Calculated properties

| crystal | system | theory | remark | result |
|---|---|---|---|---|
| Ru(0001), with a quarter layer of O in hcp hollows (2×2) | reaction Hf(NEtMe)4 → C12H31HfN4* + H* (by C-H scission, on the surface's metal atoms; Hf(NEtMe)4 = tetrakis(ethylmethylamido)hafnium), 1.01 nm² cell | r²SCAN+rVV10 | crowded by its periodic images | C-H distance at the transition state (a bond that the reaction breaks) 1.71 Å; lower bound on the transition state's imaginary frequency 281 cm-1; zero-point correction to the transition-state energy (relative to the separated reactants) -0.10 eV |
| bare molybdenum(110) | reaction Mo(NMe2)4 → C8H23MoN4* + H* (by C-H scission; Mo(NMe2)4 = tetrakis(dimethylamido)molybdenum), 1.12 nm² periodic slab model | r²SCAN+rVV10 | other bonds change too | C-H distance at the transition state (a bond that the reaction breaks) 1.52 Å; lower bound on the transition state's imaginary frequency 979 cm-1 |
| W(110) with a (2×1) overlayer of 0.5 ML O in threefold hollow sites | reaction Hf(NEtMe)4 → C12H31HfN4* + H* (by C-H scission, on the surface's metal atoms; Hf(NEtMe)4 = tetrakis(ethylmethylamido)hafnium), 1.13 nm² periodic slab model | r²SCAN+rVV10 | crowded by its periodic images | C-H distance at the transition state (a bond that the reaction breaks) 1.47 Å; lower bound on the transition state's imaginary frequency 747 cm-1 |